Computed values

RPBE//r2SCAN+rVV10 predicts that the etch step (*Ge)(*Si)(*SiF)SiF + HF(g) → (*Si)(*SiF)SiF2 + *GeH (HF breaking the Si-Ge back bond; Ge in place of one of the site's Si neighbours) on Si(100)-(2×1):F with one F per dimer atom (1.18 nm² cell) (remark: r2SCAN+rVV10 missed its lab check on barriers) has an activation barrier (from the adsorbed state) of 1.46 eV, a transition-state energy (relative to the separated reactants) of 1.46 eV and a reverse barrier of 1.56 eV. LAK on r2SCAN geometries gives a Ga atom (neighbours O at 1.84, 1.86 and 1.88 Å; H at 1.58 Å; nearest metal Ga at 3.22 Å; 1.58 Å from the defect) at an O vacancy holding one H (charge -1; as H on metal; the missing O was bonded to 2 In and 1 Ga; nearest metals Ga at 1.6 Å, In at 2.3 Å, Ga at 3.3 Å, In at 3.6 Å and In at 3.7 Å) in InGaZnO₄ (amorphous, low density, 4.75 g/cm³) (remark: such values missed their lab check; a learned potential made the glass; metals trap two of the electrons, and in HSE06 such forms are almost never as stable as charge +1) a quadrupole coupling C_Q of ⁷¹Ga of -9.4 MHz and a field-gradient asymmetry η of 0.71. vdW-DF2 gives Rh(111) with adsorbed H₂O₂ and no other surface species or termination layer (coverage 1.01 per nm², reacted: split into O (on Rh) and OH2 (on Rh), 1 O-O and 1 O-H bonds opened and 1 O-H bond formed) (remark: the same calculation in r2SCAN+rVV10 missed its lab check; other products may be lower) a reactive adsorption energy from the gas (negative if exothermic) of -3.40 eV. rev-vdW-DF2//r2SCAN+rVV10 predicts that the reaction OH* + OctSH → C8H17S* + H2O (OctSH = 1-octanethiol) on amorphous SiO₂ with 4.1 OH/nm² (2.90 nm² cell) (remark: r2SCAN+rVV10 missed its lab check on barriers; one patch of a glass that a learned potential made; the slab has a lower form) has an activation barrier (from the adsorbed state) of 1.66 eV and a transition-state energy (relative to the separated reactants) of 0.66 eV. RPBE//r2SCAN+rVV10 predicts that the reaction Y* + 3 H(Me2amd)(g) → Y vacancy holding 3 H + Y(Me2amd)3(g) (Me2amd = N,N'-dimethylacetamidinate) at a top Y atom (originally bonded to 5 O) on bare (111) facet of bixbyite-structured Y₂O₃ (1.94 nm² cell) (remark: r2SCAN+rVV10 missed its lab check on which materials etch) has an overall reaction energy per atom removed of 0.78 eV. r2SCAN ΔSCF on r2SCAN+rVV10 geometries gives a surface Hf atom (bonded to 6 O, and to O of the adsorbate; 1.6 Å below the adsorbate-free surface's top heavy atom; one of 2 alike) beside the adsorbed product of the step O-H* + Hf(OiPr)4 → O-Hf(OiPr)3* + iPrOH on hydroxylated monoclinic HfO2(-111), with 2.3 terminal OH and 2.3 bridging OH per nm² (coverage 0.76 per nm²) (remark: its lab check passed, but had no case like this; the product may have lower forms; less sure for a transition metal in a compound) a core-level Hf 4f7/2 binding-energy shift (relative to the substrate's own line) of 0.15 eV, an initial-state part of the Hf 4f7/2 shift (relative to the substrate's own line) of 0.06 eV and a final-state (screening) part of the Hf 4f7/2 shift (relative to the substrate's own line) of 0.09 eV. r2SCAN+rVV10 gives wurtzite GaN with In on 16.7% of the cation sites ((0001) film at -3% biaxial strain, one quasi-random Ga40In8N48 cell) (remark: not checked against measurements) an electromechanical coupling kt² of 0.8 %. HSE06 hybrid DFT gives O-site N in amorphous In-Zn mixed oxide ([In]:[Zn] = 1:5) (at an O site originally bonded to Zn at 2.00 Å, Zn at 2.11 Å, In at 2.15 Å, In at 2.21 Å) (remark: a learned potential made the glass; not checked against measurements, and a related check on crystals missed; a single hole may be bound too weakly; one site in one model) a transition level below conduction band (+1/0) of 0.26 eV, a transition level below conduction band (0/-1) of 0.49 eV, a transition level above valence band (+1/0) of 1.93 eV and a transition level above valence band (0/-1) of 1.69 eV. RPBE//rev-vdW-DF2 predicts that the reaction CHCHO* → C2H2* + O* on Co(0001) (remark: not checked against measurements) has a reaction energy (each species adsorbed separately) of -0.93 eV. transition-state theory on rev-vdW-DF2//r2SCAN+rVV10 predicts that the reaction SiPh(OMe)3 → C9H13O3Si* + H* (by C-H scission, with the H going to the surface's N; SiPh(OMe)3 = trimethoxy(phenyl)silane) on bare TiN(100) (1.16 nm² cell, gas at 10 Pa) (remark: this method missed its lab check on sticking probabilities; crowded by its periodic images; the product can fall back, so it assumes a further step that takes 1 s; with estimated vibrations) has a log10 of the net rate per site in s⁻¹, ignoring competing reactions (150 °C) of -11.1, a log10 of the net rate per site in s⁻¹, ignoring competing reactions (250 °C) of -8.7, a log10 of the net rate per site in s⁻¹, ignoring competing reactions (350 °C) of -9.5 and a log10 of the net rate per site in s⁻¹, ignoring competing reactions (450 °C) of -10.4. RPBE//rev-vdW-DF2 predicts that the reaction SiI3N(CH3)2* → SiI2N(CH3)2* + I* on Si-terminated C49-TiSi2(021) (axes a < c < b) (remark: the reactant is unbound in this method, so this means little) has an activation barrier from the adsorbed reactant of 0.15 eV. ωB97M-V//ωB97X-D3(BJ) gives the gas-phase dissociation GeI3⁻ → GeI2⁻ + I (remark: not checked against measurements) a dissociation energy at 0 K of 2.87 eV.